DFT results

Calculations on Cu3IrGa8 [Pm-3m, no. 221] with DFT (r2SCAN) yield a theoretical bandgap of 0.00 eV. Calculations on ScBi3Sb2Te9 [P3m1, no. 156] (uniaxially strained by +0.5% along [11-20]) with HSE06+D3 yield a theoretical bandgap of 0.64 eV. With hybrid DFT (HSE06), we obtain for Mg2TiGeO6 [C2/m] a theoretical bandgap of 3.91 eV. Calculations on CoAu2AgIn2 [R3m, no. 160] with hybrid DFT (HSE06) yield a theoretical bandgap of 0.00 eV. With TASK, we obtain for La2Pt4InPb3 [P-4m2, no. 115] a theoretical bandgap of 0.00 eV. Calculations on MoSeTe [P-3m1, no. 164] with HSE06+D3(BJ) yield a theoretical bandgap of 0.80 eV. Calculations on Ni2SiO4 [Fd-3m, no. 227] with r²SCANh yield a theoretical bandgap of 3.94 eV. With hybrid DFT (HSE06), we obtain for CsNa2Cl3 [P-3m1] a theoretical bandgap of 5.91 eV. With DFT-LDA, we obtain for W2Co2NiRh [C2, no. 5] (+1.6% equibiaxial strain in (001)) a theoretical bandgap of 0.00 eV. Calculations on MgCdCu3Ga [P63mc, no. 186] with HSE12 yield a theoretical bandgap of 0.00 eV. With hybrid DFT (HSE06), we obtain for MoCoPt2 [Pmm2, no. 25] (parallel (FM) spin order) a theoretical bandgap of 0.00 eV. With PBEsol+DMFT, we obtain for PbVO3 [Pnma, no. 62] (cell parameters taken from CaVO3) a theoretical bandgap of 0.00 eV.